Calculated properties

Q: What does r2SCAN+D3(BJ) give for ZrSn$_{2}$Te$_{6}$ (space group P$\bar{3}$m1) (remark: doubtful: two programs disagree under rev-vdW-DF2)?
A: The D(E) averaged from about 0.2 eV below to about 0.2 eV above E$_{F}$ is 0.274 states/eV per atom.